| Compound | Space group | Case | Theory | Result |
|---|---|---|---|---|
| orthorhombic K2Li2S4Ti | #21 | - | RS-DDH+SOC | theoretical smallest direct gap 4.256 eV |
| Rb2PdOSe | Imm2 | +5.4% shear strain between [010] and [001] | hybrid DFT (HSE06) | theoretical smallest direct gap 2.798 eV; energy relative to the unstrained cell 1.267 meV/atom; shear stress 0.308 GPa |
| cubic ordered In0.75Al0.25N | #215 | -1% isotropic strain within the (001) plane | hybrid DFT (HSE06) | theoretical smallest direct gap 1.576 eV |
| tetragonal CdO2Sr | #123 | - | MN12-SX | theoretical smallest direct gap 2.178 eV |
| tetragonal GeO8SiSn2 | #119 | - | DFT (PBEsol) | theoretical smallest direct gap 1.655 eV |
| Hf3ZrO8 | C2/m | - | hybrid DFT (HSE06) | theoretical smallest direct gap 5.392 eV |
| orthorhombic Al5AsPSb3 | #44 | - | r²SCAN+D4 | theoretical smallest direct gap 1.290 eV |
| TiAs2O6Cl2 | P-3 | - | evGW0@r²SCAN | theoretical smallest direct gap 6.079 eV |